SnPb2S3 (space group No. 38)
functional: mBEEF
remark: doubtful: it includes the strain energy of another functional's geometry
ΔHf: -0.5 eV/atom

Pt6ReCr (space group No. 123)
functional: PET-OMat-S (machine-learned potential)
ΔHf: -0.1 eV/atom

BiSnIn (space group No. 62)
functional: GGA-PBEsol
ΔHf: 0.0 eV/atom

BiBaPS4 (space group No. 12)
functional: PET-OMAD-S (machine-learned potential)
ΔHf: -0.8 eV/atom

NiAs-type PtBi (space group P63/mmc)
functional: AM05
ΔHf: -0.3 eV/atom

ordered Sn0.2Si0.8C (space group No. 160)
functional: GGA-PBEsol
ΔHf: 0.0 eV/atom

As3Al2N3P2 (space group Cm)
functional: PET-OMat-S (machine-learned potential)
ΔHf: -0.1 eV/atom

Ti2TaMn (space group I4/mmm)
functional: GGA-PBEsol
ΔHf: -0.1 eV/atom

NbS2 (space group P63mc)
functional: RPA@r2SCAN
ΔHf: -1.2 eV/atom
expt.: NbS2 (phase not stated): formation enthalpy -356 kJ/mol, or -1.23 eV/atom (298.15 K)

CSe2 (space group No. 60)
functional: HSE06+D3(BJ)
remark: doubtful: it includes the strain energy of another functional's geometry
ΔHf: 0.8 eV/atom

C24F16N2 (space group No. 14)
functional: r2SCAN+D3(BJ)
ΔHf: -0.7 eV/atom

wurtzite MgS, initially wurtzite
functional: HSE
ΔHf: -1.6 eV/atom
expt.: MgS (Fm-3m): formation enthalpy -346 kJ/mol (298.15 K)